InGaZnO<sub>4</sub> (amorphous, quench rate = 3 K/ps), O atom (of a hydroxyl; neighbours Zn at 1.97 Å (which has 4 O), Zn at 1.99 Å (5 O); H at 0.972 Å; 0.97 Å from the defect) at interstitial H (charge +1; as a hydroxyl; nearest metals Zn at 2.4 Å, Zn at 2.5 Å, In at 2.7 Å, Ga at 2.7 Å and Zn at 2.8 Å)
functional: HSE06 ΔSCF on r2SCAN geometries
remark: a learned potential made the glass; includes a lasting rearrangement of the glass; without the cell's charged background, about 0.2 eV higher per unit of positive charge
core-level O 1s binding-energy shift (relative to its element's mean in the defect-free film): 1.31 eV